amorphous SiO2 with 4.1 Si-CH3 per nm², recoil ejection of Si(CH3) from the surface, kick along the outward normal to the group Si(CH3) as a whole, which has 3 Si-O bonds to the surface and whose Si lies 2.25 Å below the highest atom, 1.45 nm² cell at 0 K, one trajectory after a recoil of 30.63 eV | r2SCAN molecular dynamics (remark: a learned potential made the glass) | potential energy change at 42.14 fs 16.09 eV
rearranged form of bare monoclinic HfO2(001), then modified (O replaced by 2 F: 5.7 per nm²), recoil ejection of HfF4 from the surface, kick along the outward normal to the group HfF4 as a whole with ligands that it shared with its neighbours, which has 3 Hf-O and 3 F-Hf bonds to the surface and whose Hf lies 1.69 Å below the highest atom, 1.06 nm² cell at 0 K, one trajectory after a recoil of 11.91 eV | r2SCAN molecular dynamics (remark: may be off, as the trajectory didn't conserve energy well) | potential energy change at 209.25 fs 8.37 eV
(2×1)-reconstructed silicon (100) surface with one bromine atom bonded to each dimer atom, one impact of a neutral 5 eV Cl atom, incident along the normal, on a line that passes 0.93 Å from Br 2.1 Å above the top and 0.70 Å from Si at the top, slab at 0 K, depths below the host's highest atom, negative above it | r2SCAN molecular dynamics (remark: one trajectory, not a mean) | potential energy change at 279 fs 1.97 eV | potential energy change at 447 fs 1.56 eV